Relaxed structures from a DFT study of the reaction SiCl4(g) → SiCl3* + Cl* (dissociative adsorption; SiCl3 goes to the Ge atom and Cl to the Sn atom) at neighbouring atoms of two dimers in one row (bare Ge and bare Sn) on otherwise H-covered Ge(001)-2×1

They can include metastable forms and reference structures, such as a clean host or a free molecule. Learned potentials proposed many of the starting structures, and made any amorphous part.

A slab (Cl4Ge111H46SiSn), relaxed in r2SCAN+rVV10 with the first 64 atoms held:
163
Lattice="16.001 0 0 0 16.001 0 0 0 27.5" pbc="T T F"
H 2 0.829 6
H 6 0.829 6
H 10.001 0.829 6
H 14.001 0.829 6
H 2 3.171 6
H 6 3.171 6
H 10.001 3.171 6
H 14.001 3.171 6
H 2 4.829 6
H 6 4.829 6
H 10.001 4.829 6
H 14.001 4.829 6
H 2 7.171 6
H 6 7.171 6
H 10.001 7.171 6
H 14.001 7.171 6
H 2 8.83 6
H 6 8.83 6
H 10.001 8.83 6
H 14.001 8.83 6
H 2 11.172 6
H 6 11.172 6
H 10.001 11.172 6
H 14.001 11.172 6
H 2 12.83 6
H 6 12.83 6
H 10.001 12.83 6
H 14.001 12.83 6
H 2 15.172 6
H 6 15.172 6
H 10.001 15.172 6
H 14.001 15.172 6
Ge 2 2 7
Ge 6 2 7
Ge 10.001 2 7
Ge 14.001 2 7
Ge 2 6 7
Ge 6 6 7
Ge 10.001 6 7
Ge 14.001 6 7
Ge 2 10.001 7
Ge 6 10.001 7
Ge 10.001 10.001 7
Ge 14.001 10.001 7
Ge 2 14.001 7
Ge 6 14.001 7
Ge 10.001 14.001 7
Ge 14.001 14.001 7
Ge 0 2 8.414
Ge 4 2 8.414
Ge 8.001 2 8.414
Ge 12.001 2 8.414
Ge 0 6 8.414
Ge 4 6 8.414
Ge 8.001 6 8.414
Ge 12.001 6 8.414
Ge 0 10.001 8.414
Ge 4 10.001 8.414
Ge 8.001 10.001 8.414
Ge 12.001 10.001 8.414
Ge 0 14.001 8.414
Ge 4 14.001 8.414
Ge 8.001 14.001 8.414
Ge 12.001 14.001 8.414
Ge 4.037 0.001 9.824
Ge 7.975 -0.001 9.829
Ge 15.972 0.001 9.82
Ge 4.026 3.999 9.816
Ge 7.961 4.001 9.819
Ge 12.036 4.002 9.817
Ge 15.973 3.999 9.816
Ge 4.032 8.001 9.821
Ge 7.973 8.003 9.827
Ge 12.038 8.003 9.822
Ge 15.976 8.001 9.818
Ge 4.032 12.003 9.822
Ge 7.958 11.998 9.83
Ge 12.019 11.995 9.835
Ge 15.968 12.003 9.819
Ge 12.027 15.999 9.827
Ge 2 3.997 11.147
Ge 9.997 3.98 11.134
Ge 2.003 8.003 11.15
Ge 1.999 12.006 11.143
Ge 2.003 15.998 11.145
Ge 10.008 8.021 11.158
Ge 9.979 12.008 11.174
Ge 10.001 15.973 11.168
Ge 5.988 3.99 11.312
Ge 14.008 3.989 11.306
Ge 6.001 8.009 11.32
Ge 14.01 8.006 11.311
Ge 5.991 12.017 11.332
Ge 14.003 12.015 11.313
Ge 6.005 15.994 11.326
Ge 14.004 15.998 11.312
Ge 2.002 1.996 12.509
Ge 10.005 1.992 12.508
Ge 2.002 5.998 12.507
Ge 10.026 5.999 12.488
Ge 2.002 10.007 12.507
Ge 2.004 14.002 12.513
Ge 10.023 10 12.577
Ge 9.983 13.985 12.568
Ge 14.022 5.992 12.749
Ge 6.003 2.001 12.782
Ge 14.005 1.995 12.772
Ge 5.969 5.996 12.762
Ge 5.993 10.003 12.784
Ge 14.015 10.014 12.76
Ge 6.036 14.012 12.811
Ge 13.993 14.01 12.783
Ge 8.089 5.935 14.04
Ge 11.921 5.979 14.041
Ge 0.118 1.995 14.065
Ge 3.883 1.995 14.069
Ge 8.125 2.005 14.066
Ge 11.892 1.986 14.062
Ge 0.115 5.994 14.057
Ge 3.871 6 14.084
Ge 0.116 10.014 14.055
Ge 3.877 10.006 14.074
Ge 11.944 10.087 14.098
Ge 8.062 10.198 14.146
Ge 0.116 14.003 14.063
Ge 3.894 14.003 14.063
Ge 11.893 13.976 14.092
Ge 8.122 13.933 14.155
Ge 8.871 8.057 14.897
Ge 8.742 0.001 15.31
Ge 0.742 3.997 15.324
Ge 3.237 3.991 15.331
Ge 8.797 3.987 15.332
Ge 11.286 3.997 15.321
Ge 0.721 8.005 15.304
Ge 3.207 8.008 15.32
Ge 11.349 8.019 15.251
Ge 0.751 12.006 15.329
Ge 3.248 12.009 15.331
Ge 0.753 15.998 15.329
Ge 3.248 15.996 15.33
Ge 11.243 15.995 15.325
Ge 11.306 12.027 15.454
Sn 8.605 12.053 16.047
H 0.192 8.001 16.749
H 12.201 12.016 16.714
H 0.214 0.002 16.77
H 3.782 0.003 16.773
H 11.781 0.025 16.767
H 8.238 0.054 16.765
H 0.206 4.003 16.767
H 3.76 3.984 16.778
H 8.25 4.028 16.768
H 11.812 4.019 16.766
H 3.672 8.008 16.782
H 11.644 7.963 16.76
H 0.211 11.997 16.769
H 3.784 12.002 16.775
Cl 5.947 6.142 17.449
Cl 6.08 9.445 17.766
Cl 8.809 7.637 18.085
Si 6.803 7.684 18.435
Cl 6.474 7.5 20.416

A slab (Cl4Ge111H46SiSn), relaxed in r2SCAN+rVV10 with the first 64 atoms held:
163
Lattice="16.001 0 0 0 16.001 0 0 0 27.5" pbc="T T F"
H 2 0.829 6
H 6 0.829 6
H 10.001 0.829 6
H 14.001 0.829 6
H 2 3.171 6
H 6 3.171 6
H 10.001 3.171 6
H 14.001 3.171 6
H 2 4.829 6
H 6 4.829 6
H 10.001 4.829 6
H 14.001 4.829 6
H 2 7.171 6
H 6 7.171 6
H 10.001 7.171 6
H 14.001 7.171 6
H 2 8.83 6
H 6 8.83 6
H 10.001 8.83 6
H 14.001 8.83 6
H 2 11.172 6
H 6 11.172 6
H 10.001 11.172 6
H 14.001 11.172 6
H 2 12.83 6
H 6 12.83 6
H 10.001 12.83 6
H 14.001 12.83 6
H 2 15.172 6
H 6 15.172 6
H 10.001 15.172 6
H 14.001 15.172 6
Ge 2 2 7
Ge 6 2 7
Ge 10.001 2 7
Ge 14.001 2 7
Ge 2 6 7
Ge 6 6 7
Ge 10.001 6 7
Ge 14.001 6 7
Ge 2 10.001 7
Ge 6 10.001 7
Ge 10.001 10.001 7
Ge 14.001 10.001 7
Ge 2 14.001 7
Ge 6 14.001 7
Ge 10.001 14.001 7
Ge 14.001 14.001 7
Ge 0 2 8.414
Ge 4 2 8.414
Ge 8.001 2 8.414
Ge 12.001 2 8.414
Ge 0 6 8.414
Ge 4 6 8.414
Ge 8.001 6 8.414
Ge 12.001 6 8.414
Ge 0 10.001 8.414
Ge 4 10.001 8.414
Ge 8.001 10.001 8.414
Ge 12.001 10.001 8.414
Ge 0 14.001 8.414
Ge 4 14.001 8.414
Ge 8.001 14.001 8.414
Ge 12.001 14.001 8.414
Ge 4.035 0 9.822
Ge 7.975 -0.001 9.828
Ge 15.971 0 9.82
Ge 4.023 3.999 9.816
Ge 7.962 4.002 9.819
Ge 12.036 4.004 9.821
Ge 15.973 4 9.819
Ge 4.031 7.999 9.819
Ge 7.973 8.002 9.827
Ge 12.039 8.002 9.823
Ge 15.975 8 9.82
Ge 4.03 12.003 9.821
Ge 7.961 11.999 9.828
Ge 12.025 11.995 9.834
Ge 15.967 12.003 9.82
Ge 12.03 15.997 9.826
Ge 9.995 3.987 11.14
Ge 1.998 12.005 11.144
Ge 2.002 15.998 11.145
Ge 2 4 11.151
Ge 2.003 8.001 11.15
Ge 10.009 8.021 11.157
Ge 9.985 12.012 11.168
Ge 10.004 15.972 11.162
Ge 5.987 3.989 11.308
Ge 14.008 3.994 11.315
Ge 5.999 8.004 11.315
Ge 14.01 8.005 11.318
Ge 5.991 12.019 11.324
Ge 14.005 12.01 11.32
Ge 6.002 15.992 11.319
Ge 14.005 15.996 11.314
Ge 2.002 1.996 12.508
Ge 10.01 1.989 12.5
Ge 2.006 6.001 12.515
Ge 10.024 6.008 12.503
Ge 2.003 10.006 12.507
Ge 2.004 14.001 12.513
Ge 10.036 10.004 12.564
Ge 9.985 13.986 12.563
Ge 6 1.997 12.773
Ge 14.005 1.994 12.775
Ge 5.968 5.991 12.759
Ge 14.023 5.997 12.766
Ge 5.992 10.004 12.767
Ge 14.019 10.008 12.775
Ge 6.034 14.012 12.804
Ge 13.994 14.007 12.787
Ge 8.125 1.991 14.046
Ge 0.119 1.994 14.066
Ge 3.884 1.993 14.067
Ge 11.89 1.985 14.063
Ge 8.076 5.925 14.053
Ge 0.125 6.002 14.072
Ge 3.878 5.999 14.089
Ge 11.917 5.984 14.062
Ge 0.127 10.008 14.067
Ge 3.883 10.009 14.064
Ge 11.94 10.082 14.107
Ge 8.064 10.181 14.109
Ge 8.12 13.933 14.143
Ge 0.118 14.001 14.066
Ge 3.895 14.003 14.061
Ge 11.89 13.975 14.093
Ge 8.85 8.052 14.897
Ge 0.746 3.995 15.327
Ge 3.239 3.986 15.331
Ge 8.787 3.962 15.321
Ge 11.274 3.991 15.326
Ge 0.755 8.007 15.327
Ge 3.249 8.014 15.331
Ge 11.329 8.023 15.274
Ge 0.76 12.006 15.331
Ge 3.256 12.008 15.329
Ge 0.756 15.998 15.331
Ge 3.251 15.995 15.33
Ge 8.739 15.998 15.305
Ge 11.239 15.993 15.325
Ge 11.295 12.025 15.453
Sn 8.584 12.036 16.013
H 8.226 3.963 16.749
H 12.179 12.016 16.721
H 0.218 0.002 16.772
H 3.787 0.003 16.771
H 11.774 0.025 16.768
H 8.227 0.056 16.756
H 0.214 3.996 16.771
H 3.756 3.97 16.78
H 11.79 4.008 16.776
H 0.221 8.004 16.77
H 3.773 8.034 16.777
H 11.626 7.981 16.782
H 0.223 11.999 16.773
H 3.798 11.998 16.769
Cl 5.963 5.879 17.543
Cl 7.063 8.975 17.878
Cl 9.109 6.451 18.398
Si 7.195 7.086 18.599
Cl 6.669 7.058 20.547

A slab (Cl4Ge111H46SiSn), relaxed in r2SCAN+rVV10 with the first 64 atoms held:
163
Lattice="16.001 0 0 0 16.001 0 0 0 27.5" pbc="T T F"
H 2 0.829 6
H 6 0.829 6
H 10.001 0.829 6
H 14.001 0.829 6
H 2 3.171 6
H 6 3.171 6
H 10.001 3.171 6
H 14.001 3.171 6
H 2 4.829 6
H 6 4.829 6
H 10.001 4.829 6
H 14.001 4.829 6
H 2 7.171 6
H 6 7.171 6
H 10.001 7.171 6
H 14.001 7.171 6
H 2 8.83 6
H 6 8.83 6
H 10.001 8.83 6
H 14.001 8.83 6
H 2 11.172 6
H 6 11.172 6
H 10.001 11.172 6
H 14.001 11.172 6
H 2 12.83 6
H 6 12.83 6
H 10.001 12.83 6
H 14.001 12.83 6
H 2 15.172 6
H 6 15.172 6
H 10.001 15.172 6
H 14.001 15.172 6
Ge 2 2 7
Ge 6 2 7
Ge 10.001 2 7
Ge 14.001 2 7
Ge 2 6 7
Ge 6 6 7
Ge 10.001 6 7
Ge 14.001 6 7
Ge 2 10.001 7
Ge 6 10.001 7
Ge 10.001 10.001 7
Ge 14.001 10.001 7
Ge 2 14.001 7
Ge 6 14.001 7
Ge 10.001 14.001 7
Ge 14.001 14.001 7
Ge 0 2 8.414
Ge 4 2 8.414
Ge 8.001 2 8.414
Ge 12.001 2 8.414
Ge 0 6 8.414
Ge 4 6 8.414
Ge 8.001 6 8.414
Ge 12.001 6 8.414
Ge 0 10.001 8.414
Ge 4 10.001 8.414
Ge 8.001 10.001 8.414
Ge 12.001 10.001 8.414
Ge 0 14.001 8.414
Ge 4 14.001 8.414
Ge 8.001 14.001 8.414
Ge 12.001 14.001 8.414
Ge 4.035 0.001 9.823
Ge 7.975 -0.001 9.828
Ge 15.97 0.001 9.822
Ge 4.023 3.998 9.814
Ge 7.963 4.001 9.817
Ge 12.039 4.002 9.819
Ge 15.972 3.999 9.819
Ge 4.03 8 9.818
Ge 7.975 8.003 9.825
Ge 12.04 8.003 9.822
Ge 15.974 8 9.82
Ge 4.03 12.003 9.821
Ge 7.961 11.999 9.828
Ge 12.023 11.995 9.836
Ge 15.966 12.002 9.821
Ge 12.027 15.999 9.828
Ge 1.999 3.998 11.149
Ge 9.999 3.98 11.134
Ge 2.003 8.003 11.149
Ge 1.998 12.005 11.145
Ge 2.001 15.999 11.146
Ge 10.01 8.023 11.156
Ge 9.982 12.01 11.171
Ge 10.001 15.971 11.169
Ge 5.988 3.986 11.304
Ge 14.008 3.993 11.316
Ge 6 8.01 11.31
Ge 14.009 8.006 11.319
Ge 5.991 12.02 11.324
Ge 14.003 12.011 11.322
Ge 6.003 15.993 11.32
Ge 14.002 15.997 11.318
Ge 2.002 1.997 12.511
Ge 10.004 1.991 12.507
Ge 2.003 6.001 12.508
Ge 10.03 6 12.485
Ge 2.003 10.005 12.509
Ge 2.002 14.002 12.513
Ge 10.025 10.004 12.569
Ge 9.98 13.983 12.57
Ge 5.97 5.993 12.743
Ge 6 1.998 12.775
Ge 14.003 1.996 12.781
Ge 14.024 5.996 12.767
Ge 5.995 10.006 12.768
Ge 14.017 10.008 12.777
Ge 6.034 14.013 12.805
Ge 13.989 14.007 12.791
Ge 8.085 5.932 14.02
Ge 0.12 1.997 14.071
Ge 3.885 1.996 14.069
Ge 8.119 1.999 14.058
Ge 11.885 1.986 14.068
Ge 0.128 6 14.073
Ge 3.88 5.998 14.073
Ge 11.912 5.981 14.056
Ge 0.127 10.008 14.07
Ge 3.886 10.009 14.064
Ge 11.932 10.083 14.106
Ge 8.062 10.193 14.122
Ge 0.116 14.002 14.066
Ge 3.894 14.004 14.059
Ge 11.885 13.97 14.102
Ge 8.116 13.927 14.151
Ge 8.846 8.052 14.891
Ge 0.756 3.997 15.331
Ge 3.252 3.995 15.331
Ge 8.773 3.984 15.325
Ge 11.266 3.994 15.329
Ge 0.759 8.005 15.327
Ge 3.256 8.007 15.324
Ge 11.333 8.019 15.271
Ge 0.76 12.007 15.331
Ge 3.256 12.009 15.328
Ge 0.756 15.998 15.331
Ge 3.251 15.995 15.329
Ge 8.733 15.998 15.307
Ge 11.234 15.993 15.328
Ge 11.281 12.02 15.462
Sn 8.57 12.04 16.041
H 8.195 4.03 16.748
H 12.17 12.007 16.728
H 0.22 0.001 16.773
H 3.787 0.001 16.771
H 11.767 0.026 16.772
H 8.225 0.053 16.761
H 0.222 4.002 16.774
H 3.789 4.003 16.773
H 11.79 4.011 16.776
H 0.23 8 16.772
H 3.79 8.004 16.768
H 11.658 7.973 16.77
H 0.224 12 16.773
H 3.797 12 16.768
Cl 7.163 7.819 17.598
Cl 9.834 6.15 18.582
Cl 9.739 9.448 18.858
Si 8.661 7.747 18.979
Cl 7.844 7.566 20.813
